Simulation summary

PBE0-D3(BJ) on r²SCAN+rVV10 geometries predicts that one Kr atom in MgSiO3 in non-crystalline form (most stable site in a single supercell, center 2.69 Å from the nearest unperturbed host atom, shortest guest–host distance d(Kr–O) = 2.85 Å) (remark: not checked against measurements; a learned potential made the glass; bonds of the glass change; counted from a lower form of the glass) has a binding energy of the dissolved species in the host (free gas as zero, negative if bound) of 0.00 eV. PBEsol on r²SCAN geometries gives Rh incorporated on the Hf sublattice in cubic HfN in Fm-3m (remark: not checked against measurements) a solution energy of Rh relative to bulk Rh and bulk Hf of 4.18 eV. PBEsol on r²SCAN geometries predicts that Re incorporated on the Ru sublattice in cubic RuSi in Pm-3m (remark: not checked against measurements) has a solution energy of Re relative to bulk Re and bulk Ru of 0.69 eV. r2SCAN gives Ir incorporated on the N sublattice in trigonal Ta2N in P-31m (most stable of the symmetry-inequivalent sites, chemical-potential limits from the pure elements or the onset of spontaneous vacancies, other compounds neglected) (remark: not checked against measurements) a solution energy of Ir under Ta-rich conditions, relative to bulk Ir of 4.13 eV and a solution energy of Ir under N-rich conditions, relative to bulk Ir of 7.21 eV. PBEsol on r²SCAN geometries gives an extra Zn atom in amorphous Zr2Al2O7 (charge +2, Fermi level at mid-gap, mean over cells' lowest sites) (remark: not checked against measurements; a learned potential made the glass) an E_sol (ref. bulk Zn) of -0.05 eV and a formation energy with μ_Zn set to the energy of an isolated Zn atom of -1.63 eV. r2SCAN predicts that Pt incorporated on the Ti sublattice in hexagonal Ti3SiC2 in P63/mmc (most stable of the symmetry-inequivalent sites) (remark: not checked against measurements) has a solution energy of Pt relative to bulk Pt and bulk Ti of 2.78 eV. PBEsol on rescaled r²SCAN geometries predicts that interstitial B in Ta4N5 in I4/m (most stable site, B next to 3 N, B taken from α-rhombohedral B) (remark: not checked against measurements) has an E_sol (no ZPE) of 2.80 eV. r2SCAN gives F in an interstitial position in trigonal V2N in P-31m (lowest-energy site, F coordinated by 6 V and 8 N, relative to gas-phase F2) (remark: not checked against measurements) an E_sol (no ZPE) of -0.70 eV and an E_sol (with ZPE) of -0.68 eV.